Computed values

Crystal & Space group & Case & Functional & Remark & Effective activation energy of Y vacancy diffusion along the c axis at 300 °C (formation + migration) [eV] & Effective E$_a$ of diffusion by the divacancy mechanism at 300 °C, c direction, sum of formation and migration energies [eV] & Effective activation energy of Y interstitial diffusion along the c axis at 300 °C (formation + migration) [eV] \\
\hline
Al3 Y1 & P6$_3$/mmc & 0.2 at% Al above stoichiometry & RPBE + dilute-defect thermodynamics & the same calculation in r2SCAN missed its lab check on diffusion in compounds; a lower path may exist & 3.81 & 3.81 & 7.16 \\